At the PBE level, Sn2SiGe5 in Cm shows a ρ_calc of 4.942 g cm⁻³, a mean nearest-neighbour distance of 2.510 Å, an a of 13.99 Å, a unit-cell parameter b of 4.206 Å, a c-axis length of 7.290 Å and a β (conventional cell) of 99.99 °.
At the r2SCAN level, LaY5Nb2O14 in C2/m shows a ρ_calc of 5.619 g cm⁻³, a mean nearest-neighbour distance of 2.093 Å, an a of 7.374 Å, a unit-cell parameter b of 10.58 Å, a c-axis length of 7.526 Å and a β (conventional cell) of 90.05 °.
According to LDA, ZrGeSi2N4O2 in P1 has a ρ_calc of 3.817 g cm⁻³, a mean nearest-neighbour distance of 1.725 Å, an a of 5.116 Å, a unit-cell parameter b of 5.475 Å, a c-axis length of 5.478 Å and an average nearest-neighbor distance around Ge (CN = 4) of 1.807 Å.
At the PBE level, BaCdPbO4 in I4mm shows a ρ_calc of 7.351 g cm⁻³, a mean nearest-neighbour distance of 2.183 Å, an a of 4.322 Å, a c-axis length of 12.60 Å, an average nearest-neighbor distance around Ba (CN = 9) of 2.925 Å and an average nearest-neighbor distance around Cd (CN = 9) of 2.842 Å.